Simulation summary

| Formula | Space group | Method | Result |
|---|---|---|---|
| monoclinic Sr<sub>2</sub>Mg<sub>2</sub>Pt | C2/c | r²SCAN | states at Fermi level with spin-orbit coupling 0.64 per eV per atom |
| tetragonal LaIrPtP<sub>2</sub> | P4/nmm | r²SCAN | resistivity times mean free path along worst axis 39.5 ×10⁻¹⁶ Ω m² |
| orthorhombic YMgGaSn | Pmmm | r²SCAN | bulk modulus 61 GPa |
| Mo2Cr3B2 | C2/m | r²SCAN | mean Bader charge (Mo) 0.54 e; mean Bader charge (Cr) 0.31 e; mean Bader charge (B) -1.00 e |
| monoclinic Cs<sub>2</sub>KNpO<sub>4</sub> | P2/m | r2SCAN shifted to the HSE06 gap | onset of direct absorption at 1 per μm 2.96 eV; calculated onset above band gap 0.04 eV; onset of direct absorption at 10 per μm 3.00 eV; direct absorption at 589 nm 0.00 per μm; efficiency of an ideal solar cell 0.5 μm thick by direct absorption 4.9 % |
| Cs2HfF6 | P-3m1 | r²SCAN | mean electron effective mass 0.94 m_e |
| tetragonal Li<sub>2</sub>Sc<sub>2</sub>IrPdSn<sub>2</sub> | P-4m2 | r²SCAN | width of hyperbolic range 0.00 eV; mean interband ε2 from 800 to 2500 nm 3.0 |
| tetragonal KRhP | P4/nmm | r2SCAN+rVV10 | formation energy -0.70 eV/atom |
| ZrTa4Ru5 | P4/mmm | r²SCAN | resistivity times mean free path along worst axis 18.5 ×10⁻¹⁶ Ω m²; spin polarisation of current 0.0 % |
| RbHgMnCl5 | C2/c | r2SCAN+U+rVV10 | energy above hull 60 meV/atom; density 3.76 g/cm³; formation energy with spin-orbit coupling -1.434 eV/atom |
| orthorhombic C<sub>12</sub>H<sub>12</sub>EuNaO<sub>12</sub> | C222<sub>1</sub> | r2SCAN+rVV10 | electrons per atom (filled shells, Eu 5d) 1.2; band centre from the valence band top (filled shells, Eu 5d) -4.07 eV; electrons per atom (filled shells, Eu 4f) 6.2; band centre from the valence band top (filled shells, Eu 4f) -1.12 eV; electrons per atom (filled shells, H 1s) 0.5; band centre from the valence band top (filled shells, H 1s) -5.83 eV |
| Mn3P4 | C2/m | r²SCAN | bulk modulus 93 GPa |
| monoclinic TlAgBaI<sub>4</sub> | P2<sub>1</sub>/m | r2SCAN+rVV10 | band centre from the valence band top (filled shells, Ba 5p) -12.83 eV; electrons per atom (filled shells, I 5p) 5.5; band centre from the valence band top (filled shells, I 5p) -1.74 eV |
| rhombohedral Y<sub>2</sub>MgCo<sub>9</sub> | R3m | r²SCAN | calculated band gap 0.00 eV |
| orthorhombic Ta<sub>2</sub>Al<sub>5</sub>Ge<sub>5</sub> | Cmcm | r²SCAN | mean Bader basin volume (Ta) 16.4 Å³; mean Bader basin volume (Al) 10.4 Å³; mean Bader basin volume (Ge) 25.4 Å³ |
| IrSn4 | Ccce | r²SCAN | elastic constant (C44) 43.1 GPa; elastic constant (C55) 48.8 GPa; elastic constant (C66) 49.6 GPa |
| tetragonal Zr<sub>2</sub>IrPdCu<sub>2</sub>Al<sub>2</sub> | P-4m2 | r²SCAN | nearest neighbours (Cu–Al) 2.72 Å; nearest neighbours (Ir–Al) 2.72 Å; nearest neighbours (Zr–Cu) 2.72 Å; nearest neighbours (Zr–Ir) 2.72 Å; nearest neighbours (Zr–Pd) 2.74 Å |
| CaAl4Si2O10(OH)2 | Cc | HSE06 | calculated band gap 6.60 eV |
| triclinic C<sub>16</sub>H<sub>13</sub>N<sub>3</sub>O<sub>4</sub> | P-1 | r2SCAN+rVV10 shifted to the HSE06 gap | refractive index at 589 nm (at 32° from a) 1.71; refractive index at 589 nm (nearly perpendicular to the ab plane) 1.79; refractive index at 589 nm (at 47° from b) 2.11 |
| monoclinic KMn(CN)<sub>3</sub> | P2<sub>1</sub>/c | r²SCAN | elastic constant (C11) 38.6 GPa; elastic constant (C12) 28.1 GPa; elastic constant (C13) 8.8 GPa; elastic constant (C22) 48.2 GPa; elastic constant (C23) 9.0 GPa; elastic constant (C33) 61.6 GPa |
| tetragonal Ti<sub>4</sub>RhCu | P4/mmm | r²SCAN | bulk modulus 151 GPa |
| monoclinic AgTeO<sub>4</sub> | P2<sub>1</sub>/c | r²SCAN | largest spin moment within a sphere 0.37 μB; best other order less best altermagnet -1.3 meV per magnetic atom |
| orthorhombic Sc<sub>3</sub>Ag<sub>4</sub>Zn<sub>4</sub> | Immm | r²SCAN | interband ε2 (3 eV) 8.6; interband ε2 (5 eV) 6.3 |
| tetragonal Ca<sub>2</sub>Pt<sub>3</sub>InAl<sub>4</sub> | P-4m2 | r²SCAN | volume 19.6 Å³/atom |
| hexagonal BaZn<sub>3</sub>F<sub>9</sub> | P6/mmm | r²SCAN | absorption of a small sphere in water (400 to 700 nm) 3.3 μm²/μm³; absorption of a small sphere in water (700 to 1350 nm) 19 μm²/μm³ |
| monoclinic K<sub>6</sub>IBr<sub>3</sub>Cl<sub>2</sub> | C2/m | r2SCAN+rVV10 | field gradient Vzz (I) -2.69 ×10²¹ V/m²; field gradient's asymmetry (I) 0.03; quadrupole coupling size (I) 44.8 MHz; highest NQR line (I) 13.4 MHz; field gradient Vzz (Cl) 0.194 ×10²¹ V/m²; field gradient's asymmetry (Cl) 0.18 |
| monoclinic EuRh(PO<sub>4</sub>)<sub>2</sub> | C2/m | r²SCAN | net magnetic moment 0.03 μB/atom |
| rhombohedral AuCrF<sub>6</sub> | R-3 | r2SCAN+U | shear modulus 27.8 GPa; Young's modulus 69.7 GPa; Poisson ratio 0.25; density 6.02 g/cm³; hydrostatic bulk modulus 45.4 GPa; universal anisotropy index 4.3 |
| tetragonal LaMg<sub>12</sub> | I4/mmm | r²SCAN | elastic constant (C11) 93.2 GPa; elastic constant (C12) 7.7 GPa; elastic constant (C13) 22.3 GPa; elastic constant (C33) 70.1 GPa; elastic constant (C44) 31.9 GPa; elastic constant (C66) 25.6 GPa |
| rhombohedral GaZr<sub>4</sub>Se<sub>8</sub> | R-3m | r2SCAN+rVV10 | mean Bader basin volume (Ga) 17.5 Å³; mean Bader basin volume (Zr) 13.6 Å³; mean Bader basin volume (Se) 32.6 Å³ |
| AgZrGe2O7 | C2 | HSE06 | sizes of the largest moments within atomic spheres (Ag) 0.53 μB |
| orthorhombic LaMgIrZn<sub>2</sub> | Imm2 | r²SCAN | electrons per atom (filled shells, Zn 3d) 10; band centre from the Fermi level (filled shells, Zn 3d) -7.45 eV |